r2SCAN meta-GGA gives a Ga atom (bonded to 5 O at 1.86 to 2.11 Å) in amorphous InGaZnO$_4$ (a-InGaZnO$_4$) (defect-free, quenched sample 6) (remark: such values missed their lab check; a learned potential made the glass) a nuclear quadrupole coupling constant C_Q of ⁷¹Ga of 21.8 MHz and an EFG asymmetry parameter η of 0.22.